Relaxed structures from a DFT study of the gas-phase oxidative addition RuCl2(CO)2 + CH3OH → RuH(CH3O)Cl2(CO)2

They can include metastable forms and fragments. Learned potentials proposed many of the starting structures.

A free molecule (3 C, 2 Cl, 4 H, 3 O and 1 Ru atoms, singlet), relaxed in ωB97X-D3(BJ):
13
pbc="F F F"
Ru 0.477 -0.375 -0.236
C -1.853 1.389 0.229
H -2.183 0.918 1.168
H -2.036 2.474 0.278
H -2.424 0.94 -0.597
O -0.455 1.213 0.056
C 1.267 -2.085 0.28
O 1.666 -3.083 0.621
C 2.088 0.709 -0.344
O 3.03 1.331 -0.401
Cl -1.497 -1.627 -0.102
Cl 1.116 -1.357 -2.242
H 0.804 -0.447 1.29

A free molecule (3 C, 2 Cl, 4 H, 3 O and 1 Ru atoms, triplet), relaxed in ωB97X-D3(BJ):
13
pbc="F F F"
Ru 0.027 0.415 0.523
C -0.641 -1.598 -1.454
H -1.049 -1.762 -2.463
H 0.4 -1.97 -1.393
H -1.23 -2.147 -0.697
O -0.65 -0.227 -1.167
C 0.737 1.011 2.273
O 1.149 1.298 3.282
C 0.575 2.039 -0.437
O 0.848 2.984 -0.99
Cl -1.217 -1.074 1.724
Cl 2.197 -0.452 0.124
H -1.147 1.483 0.676

The reactants' complex (3 C, 2 Cl, 4 H, 3 O and 1 Ru atoms, singlet), relaxed in ωB97X-D3(BJ):
13
pbc="F F F"
Ru -1.039 -0.014 -0.309
C -2.474 -0.436 -1.433
O -3.348 -0.69 -2.113
C -0.148 -1.432 -0.976
O 0.437 -2.323 -1.386
Cl -0.225 1.578 -1.785
Cl -1.912 -1.075 1.574
C 1.778 0.86 0.895
H 1.854 1.449 -0.025
H 2.209 1.417 1.74
H 2.294 -0.105 0.77
O 0.374 0.654 1.129
H 0.2 0.116 1.919
